First-principles data

According to r2SCAN, ZnTlLiSe2 in P3m1, #156 has a volume of 24 Å³ per atom.
According to r²SCAN+U, CrMgO3 in P-1, #2 has a volume of 10 Å³ per atom.
At the r2SCAN level, BiPbIr2Hf2 in P-4m2, #115 shows an energy of formation of -0.6 eV per atom.
According to r2SCAN, MnCa2As2 in Cmc21, #36 has a density of 3.88 g/cm³ and a cohesive energy of 3.80 eV/atom.
According to r2SCAN, CoSbAs in P21/c, #14 has a density of 8.05 g/cm³, an energy above competing phases of -11 meV/atom and a cohesive energy of 3.59 eV/atom.
At the r2SCAN level, Ac3SiBi2 in C2/m shows a net moment of 0.0 μB per atom.
According to r²SCAN+rVV10, BiBaBS4 in P21/m, #11 has a net moment of 0.0 μB per atom.
According to r2SCAN, Zn11Ni6La2 in R-3m, #166 has a largest atomic moment of 0.11 μB, a magnetisation of 0.04 T, a size of the spin polarisation at Fermi level of 9 % and a lead of parallel spins over the best other order of 1 meV per magnetic atom.
According to DD-RSH-CAM with spin-orbit coupling, BeSrGe2S6 in P1, #1 has a calculated band gap of 4.1 eV.
According to r²SCAN+U+rVV10, MoWCl6 in R32, #155 has a volume of 24 Å³ per atom.
According to HSE06, CuLi4Cl5 in C2/m, #12 has a calculated band gap of 4.7 eV.
At the r²SCAN+rVV10 level, MnF2·2H2O in C2/m, #12 shows a net moment of 0.0 μB per atom.
According to PBE, TiF3 in Pm-3m has a calculated band gap of 0.0 eV.
According to r²SCAN+rVV10, OsRbCl6 in C2/c, #15 has a calculated band gap of 1.1 eV.
According to r2SCAN, CuLa2SbS5 in Ima2, #46 has a net moment of 0.0 μB per atom.
According to r²SCAN0, MgZrF6 in R-3 has a volume of 16 Å³ per atom.